Compound, System, Method, Remark, "Shortest Ti–H distance between the molecule and an inhibitor (Ti in the molecule, H in the inhibitor) [Å]", "Δz of the precursor's Ti from the undisturbed layer's top heavy atom, positive above it [Å]", net Bader charge of the adsorbed molecule [e]
clean (100) surface of TiN, "TiCl4 adsorbed on a full inhibitor layer of butanethiol (bound by BuSH → C4H9S* + ½ H2; 5.6 per nm²), 1.78 nm² periodic slab model", r2SCAN+rVV10, the reference layer relaxed to a lower form, 3.16, 3.5, -0.19